Au2AgSn3 (space group R-3c) was studied in DFT-PBEsol, where its formation energy equals -0.15 eV/atom. Within DFT-PBEsol, Au₃InGa₂C₃ (space group P6̄2m, #189) is found to have a formation energy of 0.62 eV/atom. MoRuSi (space group F-43m) was studied in DFT-PBEsol, where its formation energy equals -0.24 eV/atom. Mg2Cd4S5Se (space group P3m1) was studied in DFT-PBE, where its formation energy equals -0.87 eV/atom. CdIn₂Ge₂ (space group I4₁/amd, #141) was studied in rSCAN (remark: doubtful: it includes the strain energy of another functional's geometry), where its formation energy equals 0.28 eV/atom. Within vdW-DF-cx, Pb2RuSnO6 (space group Pmm2) (remark: doubtful: it includes the strain energy of another functional's geometry) is found to have a formation energy of -1.27 eV/atom. Within PBE+U, CsKMnF₄ (space group P4/mmm, #123) is found to have a formation energy of -2.99 eV/atom. Within PET-OMat-S (machine-learned potential), In6P5As (space group C222) is found to have a formation energy of -0.23 eV/atom. TaVN₂ (space group Imm2, #44) was studied in DFT-PBEsol, where its formation energy equals -1.36 eV/atom. Within r²SCAN+rVV10, SrCu₂TiSe₄ (space group Ama2, #40) (remark: doubtful: it includes the strain energy of another functional's geometry) is found to have a formation energy of -1.09 eV/atom. Cu₂BC₂ (space group I4/mmm, #139) was studied in SevenNet-l3i5 (machine-learned potential) (remark: doubtful: it relaxed to a cell whose proportions differ from the given one's by over 8%), where its formation energy equals 0.90 eV/atom. SiC (space group Pm, #6) was studied in AM05, where its formation energy equals 0.53 eV/atom. As measured, SiC (cubic, beta, F-43m) has a formation enthalpy of -65.3 kJ/mol (298.15 K).